DFT results

According to r2SCAN, Cl migration by the vacancy mechanism in rutile GeO2 (P42/mnm) (path: the lowest for long-range travel, on O's site, paired with a vacancy of O, charge +1) (remark: a rival form or path lies close; not checked against measurements) has an activation energy for migration under hydrostatic strain, volume change -1.5% of 4.822 eV, an activation energy for migration under hydrostatic strain, volume change +1.5% of 4.141 eV, a migration barrier Em (ε_biaxial = +2%, (001) plane) of 3.849 eV, a migration energy at -1% strain under uniaxial stress along [100], most favorable orientation of 4.531 eV and a migration energy at +1% strain under uniaxial stress along [100], most favorable orientation of 4.362 eV. According to r2SCAN, Inᵢ migration in c-BN (path: the lowest for long-range travel, charge +1) (remark: not checked against measurements) has an activation energy for migration under hydrostatic strain, volume change -1.5% of 6.399 eV, an activation energy for migration under hydrostatic strain, volume change +1.5% of 6.346 eV, a diffusion barrier with -2% equibiaxial strain applied in the (001) plane (most favourable orientation) of 6.868 eV, a diffusion barrier with +2% equibiaxial strain applied in the (001) plane (most favourable orientation) of 6.470 eV, a migration energy at -1% strain under uniaxial stress along [110], most favorable orientation of 6.291 eV and a migration energy at +1% strain under uniaxial stress along [110], most favorable orientation of 6.342 eV. At the r2SCAN level, Znᵢ migration in zinc-blende AlAs (No. 216) (path: the lowest for long-range travel, charge +2) (remark: not checked against measurements) shows an activation energy for migration under hydrostatic strain, volume change -1.5% of 0.595 eV, an activation energy for migration under hydrostatic strain, volume change +1.5% of 0.596 eV, a diffusion barrier with -2% equibiaxial strain applied in the (001) plane (most favourable orientation) of 0.588 eV, a diffusion barrier with +2% equibiaxial strain applied in the (001) plane (most favourable orientation) of 0.583 eV, a migration energy at -1% strain under uniaxial stress along [110], most favorable orientation of 0.588 eV and a migration energy at +1% strain under uniaxial stress along [110], most favorable orientation of 0.589 eV. At the r2SCAN level, Pdᵢ migration in alpha-Al₂O₃ (path: the lowest for long-range travel, charge +2) (remark: a change of spin could lower the barrier; the supercell may bias an open shell's anisotropy; not checked against measurements) shows an activation energy for migration under hydrostatic strain, volume change -1.5% of 3.104 eV, an activation energy for migration under hydrostatic strain, volume change +1.5% of 2.897 eV, a migration barrier Em (ε_biaxial = -2%, (001) plane) of 3.038 eV, a migration barrier Em (ε_biaxial = +2%, (001) plane) of 2.905 eV, a migration energy at -1% strain under uniaxial stress along [100], most favorable orientation of 2.933 eV and a migration energy at +1% strain under uniaxial stress along [100], most favorable orientation of 2.894 eV.